Computed values

| formula | symmetry | theory | bulk modulus B0 [GPa] |
|---|---|---|---|
| Ba1 Be2 O4 Zn1 | No. 190 | DFT-r2SCAN | 130 |
| In4 S3 | No. 58 | r²SCAN+rVV10 | 36 |
| Ta2Fe3Be | R-3m | DFT-r2SCAN | 198 |
| As2 Rb2 Sn1 | No. 72 | DFT-r2SCAN | 19 |
| La2SnO | P4/nmm | r²SCAN+rVV10 | 71 |
| MnFe6Ge | Cmmm | DFT-r2SCAN | 147 |
| SrTeO4 | P21/c | r²SCAN+rVV10 | 55 |
| N1 O1 Ti3 | No. 12 | DFT-r2SCAN | 208 |
| RbGdS4 | P4/nbm | r²SCAN+rVV10 | 47 |
| B1 S3 Y4 | No. 65 | DFT-PBEsol | 95 |
| Ga4 La1 Rh1 | No. 63 | r²SCAN+rVV10 | 92 |
| antiperovskite Nd₃TlC | - | DFT-r2SCAN | 67 |
| B1 O6 Sc3 | No. 62 | DFT-r2SCAN | 177 |
| Al5 Li5 Sr2 | No. 47 | r²SCAN+rVV10 | 37 |
| Hg2CdZnS4 | I-42m | r²SCAN+rVV10 | 67 |
| Bi2 La4 O1 | No. 139 | r²SCAN+rVV10 | 65 |